DFT results

compound, system, method, "d(O_ads–Ru_surf), shortest [angstrom]"
O(ads) on Ru(0001) with an existing CH3 coverage of 5.9 nm⁻², lateral cell area: 1.02 nm², rev-vdW-DF2, 1.98